First-principles data

formula  theory  remark  result
decomposition of chemisorbed or physisorbed AlCl2F to surface-bound AlClF and Cl on Al/Rh-terminated RhAl(110)  rev-vdW-DF2  this method missed its lab check; the saddle has no imaginary mode on a rigid slab  barrier height from the adsorbed reactant to the transition state 0.12 eV; ETS − E(gas-phase reactant) -1.93 eV
H-transfer step from adsorbed CHCC to the Ni(111) surface, CHCC* → CCC* + H*  RPBE//rev-vdW-DF2  -  barrier height from the adsorbed reactant to the transition state 1.29 eV
elementary step CH3CH2CH2CH2* → CH3CH2CH2CH* + H* on the Ru/Si-terminated (110) surface of RuSi in the CsCl structure type  RPBE//rev-vdW-DF2  -  barrier height from the adsorbed reactant to the transition state 0.92 eV
reaction Sc(cyclo[CCHCHCHCH])(Cp)* → Sc(Cp)* + cyclo[CCHCHCHCH]* on Al/Sc-terminated Al3Sc(111)  optB88-vdW//rev-vdW-DF2  the same calculation in rev-vdW-DF2 missed its lab check; DFT didn't follow the whole path  barrier height from the adsorbed reactant to the transition state 1.04 eV
CH3N(CH2)NH2* dissociation to CH3NCH2* + NH2* on β-Mo2N(001) (Mo/N termination)  RPBE//rev-vdW-DF2  -  barrier height from the adsorbed reactant to the transition state 0.29 eV
Ta(NH2)I2* → TaI2* + NH2* on the N-terminated ε-TaN(10-11) surface  r²SCAN+rVV10//rev-vdW-DF2  the same calculation in rev-vdW-DF2 missed its lab check  barrier height from the adsorbed reactant to the transition state 0.70 eV
decomposition of chemisorbed or physisorbed CHNCHC to surface-bound CCHNC and H on Co/Si-terminated CoSi(100)  rev-vdW-DF2  this method missed its lab check  barrier height from the adsorbed reactant to the transition state 0.99 eV
reaction Al(EtCp)(CH3)* → Al(CH3)* + (EtCp)* on Al/Ni-terminated NiAl(110)  RPBE//rev-vdW-DF2  -  barrier height from the adsorbed reactant to the transition state 0.53 eV